Simulation summary

## clean Si(001)-2×1, reaction SiH3Cl(g) → SiH2Cl* + H* (dissociative adsorption) at neighbouring atoms of two dimers in one row (bare Si and bare Si), 2.36 nm² cell
HSE06-D3(BJ)//r2SCAN+rVV10 results
remark: not checked against measurements
precursor-state adsorption energy before reaction (negative = bound): -0.60 eV